| Formula | Space group | Case | Method | Remark | Result |
|---|---|---|---|---|---|
| MgZn3Ge4O12 | C2 | - | PBEsol | - | bulk modulus 104 GPa |
| Be2Zn2STe3 | Pm | - | r2SCAN+rVV10 | - | calculated minimum direct band gap 1.496 eV |
| HfZrMoAu | F-43m | - | AM05 | - | DOS near EF (about ±0.2 eV) 0.787 states/eV per atom; Fermi velocity averaged over the Fermi surface 4.189 10⁵ m/s |
| ZrRuFeSn | F-43m | uniaxial strain ε = +0.8% along [110] | r2SCAN | - | lowest zone-center optical phonon frequency (negative if imaginary) 189.4 1/cm |
| LaYLuAlO6 | R3 | - | HSE12s | doubtful: it includes the strain energy of another functional's geometry | formation energy referenced to the R-3 phases of Y2LuAlO6 and La2LuAlO6 4.935 meV atom⁻¹ |
| CsCl-type IrAl | - | uniaxial strain ε = -2.25% along [001] | r2SCAN | without LO-TO splitting | top zone-centre optical mode 301 1/cm |
| NbW2S4Te2 | Cm | at 4.5 GPa | LDA | - | calculated bandgap 0.00 eV |
| RhAuCu4 | F-43m | - | r2SCAN | - | formation energy from the elements 0.05 eV atom⁻¹ |
| Ta3W2Cu | P4/mmm | - | HSEsol | - | volume per atom 16.0 Å³/atom |
| Ni7Ge | Fm-3m | +2.4% biaxial strain in the (001) plane | PET-OMat-S (machine-learned potential) | without LO-TO splitting | top zone-centre optical mode 292 1/cm |
| A15 Ti3Pd | - | - | PBEsol+DMFT | - | largest local d moment surviving at long times in the paramagnet 0.249 Bohr magnetons; highest instantaneous on-site magnetic moment of the d electrons 1.669 Bohr magnetons; mass enhancement factor 1.243 |
| NaBHfO4 | I-4 | - | MACE-MPA-0 (machine-learned potential) | - | bulk modulus 51 GPa |
| Mg2SiGeAs4 | I-4 | - | r2SCAN | - | lowest zone-center optical phonon frequency (negative if imaginary) 81.30 1/cm |
| ScCo3B2 | P6/mmm | uniaxial strain ε = +2% along [11-20] | r2SCAN | - | DOS near EF (about ±0.2 eV) 0.510 states/eV per atom; elastic strain energy 3.596 meV atom⁻¹; uniaxial tensile stress (negative in compression) 5.720 GPa |
| Ba2CaSeO6 | Fm-3m | - | HSEsol+SOC | - | calculated bandgap 4.38 eV |
| MgZnSeTe | R3m | under biaxial strain of -0.8% in the (0001) plane | r2SCAN | - | cell length a 4.241 Å; c 21.01 Å; theoretical density 4.509 g/cm3; mean nearest-neighbour distance 2.531 Å; shortest center-to-vertex distance in the Mg coordination polyhedron 2.572 Å; longest Mg–neighbour distance in the first coordination sphere 2.810 Å |